First-principles data

When an additional C atom in a-Ir45Ta55 (in one cell, at the most stable site, with nearby atoms Ta 2.16, Ta 2.17, Ta 2.17, Ta 2.18, Ta 2.21, Ta 2.22 Å away) is calculated with DFT (r2SCAN) (remark: a learned potential made the glass), the carbon vibrational wavenumber in the fixed host (lowest of three modes) is 594 cm-1, the median of the three carbon vibration frequencies in the frozen-host approximation is 621 cm-1 and the highest of the three C vibrational frequencies with host atoms fixed is 681 cm-1. When the transition state for C diffusion into Ni/Si-terminated NiSi(010) (axes b < a < c, 1.7 C atoms/nm², between its most stable site up to 2.15 Å deep and that 2.15 to 4.3 Å deep) is calculated with rev-vdW-DF2 (remark: the saddle leads to a state with a displaced host atom), the C vib. freq. (fixed host, lower of 2 modes ⊥ to path) is 473 cm-1 and the ν⊥(C) (higher of two modes perpendicular to the path, fixed host) is 707 cm-1.